Calculated properties

crystal  space group  functional  result
Sb₂TeSe₂  R3m, no. 160  r2SCAN+rVV10 with the gap of HSE06, with independent particles  193 nm k value of the film 1.41; film refractive index at 193 nm 0.94
Li2TiS3  C2/m  rev-vdW-DF2  net magnetization 0.00 Bohr magnetons per atom
Ga₄ZnK₆Ge₁₇Si₁₂  F-43m, no. 216  HSE06  calculated E_gap 0.91 eV
BeMgGeSiN₄  Pc, no. 7  r²SCAN  formation energy from the elements -1.03 eV per atom